* Al3 Co1 Ti2 (P6_3/mmc): EAM (force field) (remark: doubtful: it relaxed to a cell whose proportions differ from the given one's by over 8%) incompressibility 93 GPa